Simulation summary

Crystal; Symmetry; Case; Functional; Result
Sr2Zn3Al; No. 187; -; MACE-MPA-0 (machine-learned potential); lowest optical phonon at the zone centre (negative if imaginary) 56.55 cm⁻¹
B3As2Sb; No. 119; +2.25% shear deformation between [001] and [110]; GGA-PBEsol; "lowest optical phonon at the zone centre (negative if imaginary) 132.0 cm⁻¹; mean lattice thermal conductivity at 300 K 279.4 W/(m K); lattice thermal conductivity across the c axis at 300 K 337.4 W/(m K); mean lattice thermal conductivity at 300 K with a single isotope of each element 335.0 W/(m K)"
LaNi2B2C; No. 139; -; HSE; lowest optical phonon at the zone centre (negative if imaginary) 144.5 cm⁻¹
AgZn3InSe5; No. 1; -; r²SCAN; lowest optical phonon at the zone centre (negative if imaginary) 37.01 cm⁻¹
LiCa4B3N6; No. 229; -; DFT-LDA; "lowest optical phonon at the zone centre (negative if imaginary) 146.7 cm⁻¹; mean electronic relative permittivity 4.606; long-wavelength refractive index (mean over directions) 2.146; birefringence (extraordinary less ordinary index) 0.000"
Al2In; No. 12; -; r²SCAN; lowest optical phonon at the zone centre (negative if imaginary) 71.95 cm⁻¹
CaScAg2Pb2; No. 164; at the lattice parameters of CaScCu2Pb2; HSE; lowest optical phonon at the zone centre (negative if imaginary) 60.19 cm⁻¹
Ti2Cr; No. 63; uniaxial strain ε = +2.4% along [010]; r²SCAN; lowest optical phonon at the zone centre (negative if imaginary) 113.8 cm⁻¹